With rev-vdW-DF2, we obtain for SiHCH3(ads) → SiCH3(ads) + H(ads) on the Co(0001) surface (remark: not checked against measurements) a reaction energy E<sub>rxn</sub>, non-interacting separate adsorbates of -0.22 eV. Calculations on the reaction [C5H7O2]* + Ru(C6H6)(chd) → [C5H7O2]Ru(C6H6)* + chd (Ru(C6H6)(chd) = (benzene)(1,3-cyclohexadiene)ruthenium) at a full inhibitor layer of acetylacetone (enol) (bound by Hacac + NH2* → C5H7O2* + NH3; 3.4 per nm²), less one molecule per cell, on a-Si<sub>3</sub>N<sub>4</sub> surface bearing 4.3 NH<sub>2</sub> groups and 4.3 NH groups per nm² (slab cell with a surface area of 1.16 nm²) with optB88-vdW//r²SCAN+rVV10 (remark: not checked against measurements; from a constrained structure, not a true saddle; its edge-sharing tetrahedra may be unusually reactive; one patch of a glass that a learned potential made; the slab has a lower form; the true top may be higher) yield a TS energy relative to separated reactants of 1.66 eV and an E<sub>TS</sub> − E<sub>IS</sub>, with the adsorbed state as initial state (IS) of 2.52 eV. With DFT-HSE06, we obtain for silver replacing silicon in 4H-CSi (hexagonal Si site, spin moment 2 μB in charge state -1 and 1 μB in charge state -2) (remark: the spin is unsure; such values missed their lab check) a Franck–Condon relaxation energy in charge state -1 after a vertical transition from charge state -2 of 0.27 eV, a Huang-Rhys parameter for charge state -1, from the relaxed geometry of charge state -2 of 4.2, an effective phonon energy ħΩ in charge state -1, along the -1/-2 configuration coordinate of 51 meV, a Franck–Condon relaxation energy in charge state -2 after a vertical transition from charge state -1 of 0.27 eV, a Huang-Rhys parameter for charge state -2, from the relaxed geometry of charge state -1 of 4.1 and an effective phonon energy ħΩ in charge state -2, along the -1/-2 configuration coordinate of 53 meV. Calculations on Si on N's site in BN (F-43m) (charge -1, no free-carrier scattering, 1e20 defects/cm³, 300 K, relaxation-time approximation) with HSE06 (partly with r²SCAN force constants) + T-matrix and Boltzmann transport (remark: the same calculation in r2SCAN missed its lab check on dopants that give free carriers; the defect's scattering is probably a little low) yield a ν at 50% cumulative κ<sub>L</sub> of 7.3 THz and a phonon mean-free-path threshold below which 50% of heat conduction occurs of 500 nm. With r²SCAN+rVV10, we obtain for the reaction O-H* + HfCl4 → O-HfCl3* + HCl (first ligand exchange) on a-Ta<sub>2</sub>O<sub>5</sub> (4.7 OH/nm²) (lateral cell size 1.27 nm²) (remark: not checked against measurements; one patch of a glass that a learned potential made; other bonds change too) an energy of reaction ΔE<sub>r</sub> (reactants and products both separated) of -1.52 eV and a volatile by-product desorption energy of 0.30 eV. Calculations on Ne/1H-WS<sub>2</sub> (one Ne atom, free-standing monolayer, one top-side V_S) with RPBE-D3(0) on r²SCAN+rVV10 geometries (remark: r2SCAN+rVV10 missed its lab check on the few such cases measured) yield an adsorption energy (in its physisorption well on the upper side, negative if bound) of -0.067 eV. Calculations on an O atom (bonded to Mo, and to Hf of the surface) of intact adsorbed MoO2Cl2 on bare, unpassivated (-111) surface of the monoclinic polymorph of HfO<sub>2</sub> (adsorbed at an areal density of 0.76/nm²) with r²SCAN on r²SCAN+rVV10 geometries yield a Q<sub>Bader</sub> of O (ground state) of -0.98 e, a final-state Bader charge of O, including the core-hole charge of -0.65 e and a screening electrons gained by the adsorbate with the core hole (Bader count, which overstates charge transfer) of 0.35. With transition-state theory on r²SCAN+rVV10 (no better than guessing on published processes), we obtain for the initial uptake of bis(ethylcyclopentadienyl)ruthenium after the inhibitor iodoethane (100 Pa; a layer with a one-molecule gap in each cell wherever it stays) on bare Ru(0001) surface versus a methylated amorphous SiO<sub>2</sub> surface used to model SiOCH, with 2.8 Si-CH<sub>3</sub> and 1.4 OH per nm² (partial pressure of the precursor: 10 Pa) (remark: this method missed its lab check on sticking probabilities; first steps on ideal surfaces, not a film's selectivity; one patch of a glass that a learned potential made; the slab may have a lower form; this approach missed its lab check on selectivity; uptake on Ru(0001) may be too high; uptake on SiOCH may be too high) a log10 uptake rate on Ru(0001) minus log10 uptake rate on SiOCH at 250 °C of 18.6 and a log10 uptake rate on Ru(0001) minus log10 uptake rate on SiOCH at 350 °C of 15.6. Calculations on substitutional nitrogen neighboring substitutional selenium in Si (charge +1, C3v symmetry, atom: the defect's N, with 3 Si as neighbours) with DFT-r2SCAN yield a largest principal self-force constant with all other atoms frozen of 19.5 eV/Å², an on-site force constant along the intermediate principal axis (all other atoms fixed) of 19.1 eV/Å² and a lowest eigenvalue of the single-atom Hessian (all other atoms frozen) of 6.38 eV/Å². Calculations on a C atom (bonded to 3 H and C) of intact adsorbed acetic acid on adsorbate-free Al (111) facet (adsorbed at an areal density of 0.91/nm²) with PBEsol ΔSCF on r²SCAN+rVV10 geometries (remark: not checked against measurements) yield a C 1s core-level shift relative to C bonded to 3 H and one C in gas-phase AcOH after adding the work function of the adsorbate-free surface of -2.32 eV. Calculations on a freestanding [110]-oriented nanowire, 0.62 nm in diameter, of Al<sub>2</sub>Cu (I4/mcm) (18 atoms per unit cell, composition Al<sub>12</sub>Cu<sub>6</sub>, T = 300 K, transport along the wire axis) with DFT-r2SCAN (remark: not checked against measurements; magnetic here, unlike the bulk, perhaps spuriously; another spin state competes) yield a G<sub>ball</sub> of 4.88 G₀, a specific ballistic conductance G<sub>b</sub>/A of 1.24 ×10¹⁵ S/m², an area-normalized ballistic conductance relative to bulk of 1.42, a conductivity relative to bulk at the same constant relaxation time of 1.29 and a majority-spin fraction of the ballistic conductance of 61 %. Calculations on the reaction Si3H8* → SiH3SiHSiH3* + H* on Ni/Si-terminated NiSi(111) precovered with 2.6 Si per nm² (1.16 nm² cell) with optB88-vdW//rev-vdW-DF2 (remark: not checked against measurements) yield a reaction energy E<sub>rxn</sub>, non-interacting separate adsorbates of -0.81 eV.